Calculated properties

According to SG4, Mg3Cd2HgSe6 [P3m1] has a computed VBM–CBM gap of 0.72 eV.